Computed values

Zr$_3$O (P$\bar{3}$1m, #162) by DFT (PBEsol) → PBEsol temperature derivative of pressure at constant volume and 300 K 3.07 MPa/K, magnitude of (∂P/∂T)_V at 300 K from PBEsol 3.07 MPa/K
Ca$_2$ScAsO$_6$ (P2$_1$/c, #14) by DFT (r2SCAN) → ε$_{inf}$ 4.01, lowest Γ-point optical vibrational wavenumber 139 cm^-1, highest optical phonon frequency for q → 0 including the nonanalytic term 784 cm^-1, average polar-mode frequency ⟨ω⟩ 251 cm^-1
ilmenite-type zinc metatitanate by r2SCANh → calculated E$_g$^dir 4.48 eV, density 5.23 g/cm³; vs measured: band gap 3.1 eV, density 5.12 g/cm³ (298 K)
PbIn$_2$S$_4$ (Pnma, #62), temperature: 300 by Boltzmann equation in PBEsol → average phonon linewidth-to-frequency ratio at 300 K from the Boltzmann transport equation with PBEsol 10.5 %